wurtzite AlN (P63mc), B on Al's site next to Be on Al's site, charge -1, C1 symmetry / PBEsol at r2SCAN's lattice / mean distance from B to 2 N neighbours (for the defect's B) 1.641 Å / mean distance from Be to 2 N neighbours (for the defect's Be) 1.792 Å